Computed values

We ran r2SCAN on SrCoSc2S6 (space group Cm) and found that its formation energy per atom is -1.69 eV/atom.
When TaCo2As3 (space group Pnma) is calculated with r²SCAN+rVV10, the formation energy per atom is -0.22 eV/atom.
We ran r²SCAN+rVV10 on MoTcBr7 (space group P-1) and found that its formation energy per atom is -0.65 eV/atom.
We ran r2SCAN on SrZnSn2 (space group P21/m) and found that its formation energy per atom is -0.46 eV/atom.
We ran r2SCAN on CaMo (space group P21/m) and found that its formation energy per atom is 0.07 eV/atom.
We ran r²SCAN+U on Fe3AlF12 (space group C2) and found that its formation energy per atom is -2.92 eV/atom.
We ran r2SCAN on TmB12C2 (space group Imma) and found that its formation energy per atom is -0.26 eV/atom.
When Mg4InPSe4 (space group Pmc21) is calculated with r²SCAN+rVV10, the formation energy per atom is -1.23 eV/atom.